DFT results

[DFT-r2SCAN] CsTl₂AlF₆ in R3̄m, No. 166: cell volume per atom = 20.0 Å³ per atom
[DFT-r2SCAN] Mn₂RhPt in I4/mmm, No. 139: lightness in the CIE L*a*b* color space = 84, CIELAB a* = -5, b* value = 0.00, CIE 1976 a,b chroma = 5
[DFT-r2SCAN] CaBi₂O₆ in P3̄1m, No. 162: m_n* parallel to the (001) plane = 0.37 m_e, m_e*[001] = 0.47 m_e
[DFT-r2SCAN] YNiIr in Imma, No. 74: E_f = -0.67 eV atom⁻¹
[r²SCAN shifted to the HSE06 gap] Ba2CdSi2O7 in P-421m: direct-transition absorption onset at α = 1 × 10⁴ cm⁻¹ = 5.68 eV, calculated onset–gap separation (E_onset − E_gap) = 0.62 eV, direct-transition absorption onset at α = 10 × 10⁴ cm⁻¹ = 6.38 eV, α_direct at λ = 589 nm = 0.00 per μm, limiting efficiency of a 0.5-micrometre-thick solar cell based on the direct absorption spectrum = 0.0 %
[r²SCAN with spin–orbit coupling] C₁₅H₁₄O₇ in P2₁, No. 4: r²SCAN bandgap including SOC = 3.37 eV
[DFT-r2SCAN] SrPd in Cmcm, No. 63: cell volume per atom = 27.1 Å³ per atom
[r²SCAN+rVV10] CsRbS in P4/nmm: bulk modulus B_0 = 18 GPa